{"compound": "fourth transition state in the aqueous cleavage of the Si-O bond of Si(OSiH3)F2-OSiH3 (a cluster model of SiO2) by water (helped by H2PO4⁻)", "system": "3 further explicit waters, etchant at 1 mol/L, associative path; at this point: Si-O breaks", "method": "ωB97M-V/SMD//B3LYP-D4", "Wiberg bond order (WBO) of the silicon–oxygen bond to the leaving group": 0.21, "IAO charge on the central Si atom [e]": 2.00, "q_IAO(leaving O) [e]": -0.87}
{"compound": "bare amorphous HfO2", "system": "etch step *OH + *OH → *O + H2O(g) (H2O forming from OH and a neighbouring OH; once the site has reacted with 2 HCl), 1.19 nm² cell", "method": "rev-vdW-DF2//r²SCAN+rVV10", "remark": "not checked against measurements; one patch of a glass that a learned potential made; the initial surface may have a lower form", "activation energy barrier [eV]": 1.12, "transition-state energy relative to the adsorbed products [eV]": 0.35}
{"compound": "am-InGaZnO4", "system": "O atom (neighbours Ga at 1.83 Å (which has 3 O), Zn at 1.96 Å (4 O), In at 2.02 Å (5 O); 3.1 Å from the defect) at an O vacancy (charge +1; the missing O was bonded to 1 In, 1 Ga and 1 Zn; nearest metals Ga at 1.9 Å, Zn at 2.3 Å, In at 2.5 Å, Zn at 3.2 Å and In at 3.4 Å)", "method": "DFT-r2SCAN", "remark": "a learned potential made the glass; it may ionize in a larger cell; this form is never the stable one in HSE06", "s-like net spin within the atom's PAW radius [electrons]": 0.006, "on-site p spin magnetisation within the PAW radius [electrons]": 0.025}
{"compound": "bcc Mo Σ13(431)[-111] symmetric tilt GB with B solute", "system": "interstitial solute, areal density 0.99 nm⁻²", "method": "DFT-r2SCAN", "shortest B–Mo interatomic distance [Å]": 2.20, "boron solute charge by Bader partitioning [e]": -1.02, "additional expansion perpendicular to the boundary plane vs. the clean boundary [Å]": 0.04}
{"compound": "otherwise H-covered Si(110)", "system": "band of the antisymmetric Si-H stretch of SiH3 bonded to Si (one mode per cell) at the reacting site after the step Si2H6(g) → Si2H5* + H* (at two bonded surface atoms (bare Si and bare Si)), 1.3 nm² cell", "method": "r²SCAN+rVV10", "remark": "the product may have lower forms", "harmonic vibrational wavenumber ν̃ [cm-1]": 2226, "fundamental frequency in the Morse oscillator model [cm-1]": 2148, "harmonic frequency ω of the deuterated analog (D for H) [cm-1]": 1608}
{"compound": "germanium", "space_group": "Fd-3m", "system": "90-degree Shockley partial, Burgers vector 1/6⟨112⟩, line along ⟨110⟩, glide plane (111), core structure: glide set, with the double-period reconstruction, dipole array with cores 20 Å apart", "method": "dielectric-dependent r²SCAN hybrid on r²SCAN geometries", "remark": "the same calculation in HSE06 missed its lab check", "E_HOMO − E_VBM(bulk), with bulk Eg = 0.59 eV [eV]": 0.03, "energy of the lowest empty state with respect to the top of the bulk valence band, at a bulk energy gap of 0.59 eV [eV]": 0.46}
{"compound": "O vacancy capturing one H in amorphous In-Zn-O (In:Zn = 2:1)", "method": "DFT-r2SCAN", "remark": "a learned potential made the glass; not checked against measurements; leaves out levels buried in the valence band; some of its traps are shallow in r2SCAN, and may ionise in a larger cell", "site-to-site spread (SD) of the occupied defect Kohn-Sham eigenvalue, charge state -1 [eV]": 0.26}
{"compound": "gas-phase silylation Pt(MeCp)(CH3)3 + Si2H6 → Pt(MeCp)(SiH3)(CH3)2 + SiH3CH3", "method": "PBE0-D3(BJ)//ωB97X-D3(BJ)", "remark": "not checked against measurements; part of the path wasn't followed, so the barrier may be higher; a far lower saddle may exist", "ΔH‡(298 K) relative to separated reactants on the singlet surface [kJ mol⁻¹]": 137.2}